| Formula | Space group | Case | Method | Calculated band gap [eV] | measured |
|---|---|---|---|---|---|
| PuSe | Pm-3m | - | HSE06 hybrid DFT | 0.0 | - |
| beta-SnS | - | +1% (010) biaxial strain | optB88-vdW | 0.6 | unstrained SnS (phase not stated): band gap 1.1 eV (indirect, bulk) |
| cubic Au1 Sb1 Sn1 | #215 | - | PBEsol+D3(BJ) | 0.0 | - |
| orthorhombic Mn1 Te2 | #64 | +1.6% (001) biaxial strain | HSE06 hybrid DFT | 0.0 | - |